DFT results

Ag5Sn2 [P-1], Zn substituting for Ag (next to 8 Ag and 4 Sn), 1 in 20 by DFT (PBEsol) => N(E) within ~0.4 eV of EF 0.298 states/eV per atom
Mo12RhPb3 [Fm-3] by r2SCAN meta-GGA => N(E) within ~0.4 eV of EF 0.717 states/eV per atom, energy of mixing ΔE_mix (reference states: Mo3Rh and Mo3Pb, both in space group Pm-3n) -0.767 meV per atom
Ta10Ga6N [P-31m], Cd substituting for Ga, 1 in 12 by DFT (PBEsol) (remark: doubtful: the average over energy may be far from the value at the Fermi level itself, and can even change the other way) => N(E) within ~0.4 eV of EF 0.440 states/eV per atom
Sr3Ga3Al2 [P21/m], neutral Ga vacancy (9-fold site), 32-atom cell by r²SCAN+SOC => N(E) within ~0.4 eV of EF 0.358 states/eV per atom